First-principles data

r2SCAN+rVV10 gives polar orthorhombic (Pca21) Hf0.5Zr0.5O2 with Ti on 12.5% of the cation sites (stress-free, one quasi-random Hf14Zr14Ti4O64 cell, uniform polarization reversal with oxygen crossing the cation planes, through Pbcm) (remark: this method missed its lab check; real films switch at far lower fields) an intrinsic coercive field from the path's steepest slope (forward) of 13.4 MV/cm and an intrinsic coercive field from the path's steepest slope (backward) of 13.4 MV/cm.